Simulation summary

bare W(110) surface, H2 adsorbed on a full inhibitor layer of aniline (bound by aniline → C6H6N* + ½ H2; 2.7 per nm²), cell footprint 1.48 nm² by r²SCAN+rVV10 -> μ$_{cell}$(after adsorption) − μ$_{cell}$(before adsorption), positive for the positive end outward -0.01 e Å, Δφ on adsorption 0.02 eV, shift in the adsorption energy due to zero-point vibrations 0.05 eV, adsorption entropy from harmonic vibrational frequencies at 250 °C and 1 bar -68 J/(mol K)
amorphous Si$_3$N$_4$ with 4.3 NH$_2$ and 4.3 NH per 100 Å² of surface, reaction N-H* + Hf(NMe2)4 → N-Hf(NMe2)3* + HNMe2 (Hf(NMe2)4 = tetrakis(dimethylamido)hafnium) at a full inhibitor layer of pinacolborane (bound by HBpin + H* → BC6H12O2* + H2; 1.7 per nm²), less one molecule per cell,, lateral cell area 1.16 nm², under 10 Pa of gas by transition-state theory on rev-vdW-DF2//r²SCAN+rVV10 (remark: not checked against measurements; crowded by its periodic images; its edge-sharing tetrahedra may be unusually reactive; one patch of a glass that a learned potential made; the slab has a lower form; with estimated vibrations) -> log₁₀ of the net reaction rate per surface site (s⁻¹) at 150 °C, side reactions ignored 1.2, log₁₀ of the net reaction rate per surface site (s⁻¹) at 250 °C, side reactions ignored -0.5, log₁₀ of the net reaction rate per surface site (s⁻¹) at 350 °C, side reactions ignored -1.7
a-SiO$_2$ with a surface OH coverage of 4.1 per nm², reaction Mo(CO)6 → Mo(CO)5* + CO at a full inhibitor layer of octylphosphonic acid (bound by OctPO3H2 + OH* → PC8H18O3* + H2O; 4.1 per nm²), lateral cell area 1.45 nm², under 10 Pa of gas by transition-state theory on HSE06-D3(BJ)//r²SCAN+rVV10 (remark: not checked against measurements; from a constrained structure, not a true saddle; one patch of a glass that a learned potential made; the slab has a lower form; with estimated vibrations) -> log10 of the first-order rate constant for reaction of the adsorbed species, in s⁻¹, at 250 °C -49.7
bare Ru(0001) surface, reaction [C6H6N]* + Si(OH)(OtBu)3 → OH* + [C6H6N]Si(OtBu)3* (Si(OH)(OtBu)3 = tris(tert-butoxy)(hydroxy)silane) at a full inhibitor layer of aniline (bound by aniline → C6H6N* + ½ H2; 1.9 per nm²), lateral cell area 1.57 nm², under 10 Pa of gas by transition-state theory on r²SCAN+rVV10 (remark: not checked against measurements; an unconfirmed saddle; the product can fall back, so it assumes a further step that takes 1 s; with estimated vibrations) -> log₁₀ of the net reaction rate per surface site (s⁻¹) at 150 °C, side reactions ignored -8.8, log₁₀ of the net reaction rate per surface site (s⁻¹) at 250 °C, side reactions ignored -8.7, log₁₀ of the net reaction rate per surface site (s⁻¹) at 350 °C, side reactions ignored -9.8
bare TiN(100), reaction [CH3S]* + Mo(CO)6 → [CH3S]Mo(CO)5* + CO at a full inhibitor layer of methanethiol (bound by MeSH → CH3S* + ½ H2; 6.2 per nm²), 1.78 nm² cell by rev-vdW-DF2//r²SCAN+rVV10 (remark: not checked against measurements) -> energy change of reaction from isolated reactants to adsorbed products 0.66 eV, reaction energy from the separated reactants to the separated products 0.67 eV
bare c-TaN(100) (distorted), reaction [C2H3O2]* + Ta(NMe2)5 → NMe2* + [C2H3O2]Ta(NMe2)4* (Ta(NMe2)5 = pentakis(dimethylamido)tantalum) at a full inhibitor layer of acetic acid (bound by AcOH → C2H3O2* + ½ H2; 5.2 per nm²), less one molecule per cell,, cell footprint 1.54 nm² by rev-vdW-DF2//r²SCAN+rVV10 (remark: not checked against measurements; its electronic state is in doubt; other bonds change too; the ideal slab's distortion is peculiar to this cell) -> energy change of reaction from isolated reactants to adsorbed products 0.13 eV
OH-covered m-HfO$_2$(-111) (terminal hydroxyls: 2.3 nm⁻², bridging hydroxyls: 2.3 nm⁻²), reaction [C6H5N]H* + Ru(EtCp)2 → [C6H5N]Ru(EtCp)* + EtCpH (Ru(EtCp)2 = bis(ethylcyclopentadienyl)ruthenium) at a full inhibitor layer of aniline (bound by aniline + OH* → C6H6N* + H2O; 4.6 per nm²), lateral cell area 1.31 nm², under 10 Pa of gas by transition-state theory on r²SCAN+rVV10 (remark: not checked against measurements; from a constrained structure, not a true saddle; with estimated vibrations) -> Arrhenius E$_a$ of the reaction from the adsorbed state at 250 °C 10.41 eV, log10 of the prefactor of the reaction from the adsorbed state in s⁻¹ at 250 °C 13.2, log10 of the first-order rate constant for reaction of the adsorbed species, in s⁻¹, at 250 °C -87.1, log10 of the reactive sticking coefficient at 250 °C -100.4
bare Cu(111) surface, (tert-butylimido)tris(dimethylamido)tantalum adsorbed on a full inhibitor layer of butanethiol (bound by BuSH → C4H9S* + ½ H2; 6.1 per nm²), less one molecule per cell,, cell footprint 1.48 nm² by r²SCAN+rVV10 -> shortest H···H distance between the molecule and an inhibitor 2.15 Å, height of the precursor Ta atom above the topmost heavy atom of the undisturbed layer 3.3 Å, total Bader charge of the adsorbed molecule 0.01 e
amorphous Si$_2$N$_2$O slab bearing NH$_2$ (1.7 nm⁻²), OH (3.4 nm⁻²) and NH (3.4 nm⁻²), reaction O-H* + Ru(dmbd)(CO)3 → O-Ru(CO)3(dmbd·H)* (Ru(dmbd)(CO)3 = tricarbonyl(2,3-dimethylbutadiene)ruthenium), lateral cell area 1.18 nm², under 10 Pa of gas by transition-state theory on r²SCAN+rVV10 (remark: this method missed its lab check on sticking probabilities; its edge-sharing tetrahedra may be unusually reactive; one patch of a glass that a learned potential made; the slab has a lower form; with estimated vibrations) -> log10 of the prefactor of the reaction from the adsorbed state in s⁻¹ at 250 °C 13.2, log10 of the first-order rate constant for reaction of the adsorbed species, in s⁻¹, at 250 °C -7.8